Li2PtO3 (space group C2/m), +2.25% [100] uniaxial strain, lateral dimensions fixed / PBEsol / strain energy 3.085 meV atom⁻¹ / uniaxial stress σ (positive in tension) 4.688 GPa
w-BN (space group P63mc), +1.2% uniaxial strain along [11-20] / r2SCAN / unit-cell edge length a 2.551 angstrom / c-axis length 4.209 angstrom / calculated density 3.451 g/cc / mean NN distance 1.562 angstrom / smallest first-neighbour distance of boron 1.562 angstrom / longest B–neighbour distance in the first coordination sphere 1.577 angstrom; vs experimental value: unstrained BN (w-BN, P63mc): a = 2.55, c = 4.213 Å (298 K, X-ray structural analysis); unstrained BN (wurtzite, P63mc): density 3.48 g/cm³ (300 K)
In3Al3NP5 (space group P3m1) / r2SCAN / V/N 21.3 Å³/atom
Lu6NbO12 (space group R-3) / PBEsol / computed band gap E_g 0.00 eV
K2RhO2F (space group P-3m1) / SOGGA11 / VRH shear modulus G 36.88 GPa / aggregate Young's modulus Y (VRH) 91.63 GPa / elastic constant C11 137.5 GPa / elastic constant C12 30.17 GPa / elastic constant C13 22.67 GPa
Pt6Ag2B (space group Fm-3m) / r2SCAN / V/N 15.0 Å³/atom
monoclinic AlNbO4, (001) plane strained biaxially by +2% / PBEsol (remark: without LO-TO splitting) / maximum zone-center phonon frequency (no LO-TO splitting) 918 cm^-1
RbO2Cl (space group Cmcm), constrained to the KO2Cl lattice / r²SCAN+D4 (remark: without LO-TO splitting) / maximum zone-center phonon frequency (no LO-TO splitting) 839 cm^-1
In2BNP2 (space group Cm) / RPA@r²SCAN / heat of formation -0.13 eV per atom
FrRbAg2Te2 (space group P-3m1), at 3 GPa / HSE06 / unit-cell edge length a 4.756 angstrom / c-axis length 10.23 angstrom / calculated density 6.459 g/cc / mean NN distance 3.081 angstrom / smallest first-neighbour distance of francium 3.864 angstrom / longest Fr–neighbour distance in the first coordination sphere 3.870 angstrom
AgInSnO4 (space group I-4) / DD-RSH-CAM+SOC / computed band gap E_g 3.17 eV
Hg4Zn2S3Se3 (space group P3m1) / PBEsol / lowest zone-center optical phonon frequency (negative if imaginary) 17.59 cm^-1
2H-ZnS / WC / computed band gap E_g 2.05 eV; vs experimental value: band gap 3.91 eV (2H, 2 K, gap at Gamma)
LiGaSSe (space group I2_12_12_1), (010) plane strained biaxially by -1% / HSE06 / computed min. direct gap 3.693 eV / strain energy 0.927 meV atom⁻¹ / average in-plane stress (σ_xx + σ_yy)/2 (tensile > 0) -0.694 GPa
HgZnSeTe (space group P3m1) / Stillinger-Weber (force field) / VRH shear modulus G 18.22 GPa / aggregate Young's modulus Y (VRH) 49.05 GPa / elastic constant C11 76.08 GPa / elastic constant C12 41.13 GPa / elastic constant C13 39.18 GPa / elastic constant C33 86.56 GPa
Sc3AlN4 (space group Cmmm) / mBJ / computed min. direct gap 1.263 eV